Q: What does mTASK give for an orthorhombic KGa(010) slab [Pnma] (8.9 Å film)?
A: The electron affinity χ is 1.26 eV.